First-principles data

HfZrO4 (hafnium zirconium oxide) (space group Pc, no. 7), scandium–yttrium complex (Sc_{Hf}–Y_{Zr}), polar orthorhombic phase, Hf and Zr in alternate (001) planes, charge -1, spin 1/2, about C1 symmetry, nucleus: O with 1 Hf at 2.04 Å, 1 Sc at 2.16 Å and 1 Zr at 2.16 Å, 2.73 Å from the atom with the most spin / r2SCAN on HSE06 geometries (remark: this charge is never the stable one; the sign means little, as η is near 1) / e²qQ/h for ¹⁷O: 0.80 MHz
m-ZrO2, mercury incorporated on the zirconium sublattice, charge -1, spin 1/2, about C1 symmetry, nucleus: O with 3 Zr at 2.15 to 2.25 Å and 1 Hg at 2.22 Å, 4.37 Å from the atom with the most spin / r2SCAN on HSE06 geometries (remark: this charge is never the stable one) / e²qQ/h for ¹⁷O: -3.53 MHz / spin density integrated over the atom's Voronoi cell: 0.105 electrons